Within transition-state theory on HSE06-D3(BJ)//r2SCAN+rVV10, tetrakis(dimethylamido)hafnium adsorbed on a full inhibitor layer of benzenethiol (bound by PhSH + OH* → C6H5S* + H2O; 4.2 per nm²), less one molecule per cell, on a-HfO₂ slab with 6.7 surface OH per nm² (simulation cell cross-section 1.19 nm²) (remark: not checked against measurements; one patch of a glass that a learned potential made; with estimated vibrations) is found to have a Arrhenius activation energy of molecular desorption (250 °C) of 0.85 eV, a log10 of the rate constant of molecular desorption in s⁻¹ (150 °C) of 8.9, a log10 of the rate constant of molecular desorption in s⁻¹ (250 °C) of 10.9 and a log10 of the rate constant of molecular desorption in s⁻¹ (350 °C) of 12.2.